First-principles data

Pd2CoSe4 (C2/m, no. 12) / rev-vdW-DF2 (remark: doubtful: it includes the strain energy of another functional's geometry) / energy of mixing from Pd3Se4 and Co3Se4 in the C2/m structure 8.869 meV/atom